First-principles data

trigonal Nb$_3$TiC$_2$Ge$_2$ in P3m1 / DFT (r2SCAN) / density of states within about 0.2 eV of the Fermi level 0.465 states/eV per atom
orthorhombic ordered Hf$_{0.2}$Zr$_{0.8}$ in Immm, -1% biaxial strain in the (010) plane / DFT (r2SCAN) / density of states within about 0.2 eV of the Fermi level 0.806 states/eV per atom / energy relative to the unstrained cell 3.010 meV/atom / mean in-plane stress, positive in tension -2.133 GPa
tetragonal YSc$_3$In$_4$ in I4/mmm / DFT (LDA) / density of states within about 0.2 eV of the Fermi level 0.939 states/eV per atom
body-centered cubic Rb / DFT (r2SCAN) / density of states within about 0.2 eV of the Fermi level 0.823 states/eV per atom / mean Fermi velocity 8.239 10⁵ m/s
tetragonal Ba$_2$IrO$_4$ in I4/mmm, +3.6% shear strain between [100] and [001] / WC / density of states within about 0.2 eV of the Fermi level 0.537 states/eV per atom
Mo2Ag2Cu in I4mm, +1.6% uniaxial strain along [001] / DFT-PBEsol / density of states within about 0.2 eV of the Fermi level 0.698 states/eV per atom / energy relative to the unstrained cell 1.326 meV/atom / uniaxial stress, positive in tension 1.887 GPa
trigonal TiSTe in P-3m1, -4.5% biaxial strain in the (0001) plane / DFT (r2SCAN) / density of states within about 0.2 eV of the Fermi level 0.468 states/eV per atom
cubic BaCuIn$_3$ in Pm-3m / PBEsol+SOC / density of states within about 0.2 eV of the Fermi level 0.685 states/eV per atom
cubic TaAgCu$_2$ in Fm-3m / SCAN / density of states within about 0.2 eV of the Fermi level 0.371 states/eV per atom / mean Fermi velocity 4.808 10⁵ m/s
tetragonal ZrVSi in P4/nmm, on the lattice of NbVSi / OFR2 / density of states within about 0.2 eV of the Fermi level 0.441 states/eV per atom
BaTi2N3 in Immm / HSE03 / density of states within about 0.2 eV of the Fermi level 0.312 states/eV per atom
cubic VFe$_3$ in Pm-3m, -0.5% uniaxial strain along [111] / hybrid DFT (HSE06) (remark: doubtful) / density of states within about 0.2 eV of the Fermi level 0.281 states/eV per atom / spin polarisation near the Fermi level -23.24 % / largest spin moment on one atom 2.691 μB